First-principles data

Calculations on the step running along the [001] direction on the (110) facet of Ir in Fm-3m (unreconstructed, one layer high, from the vicinal (430) surface with terraces 9.5 Å wide) with PBEsol yield a step relaxation energy per period (unrelaxed minus relaxed) of 63 meV, a number of extra broken bonds per step period relative to the terraces (3.25 Å cutoff) of 1, a periodicity L along the step direction of 3.84 Å and a ledge height of 1.36 Å.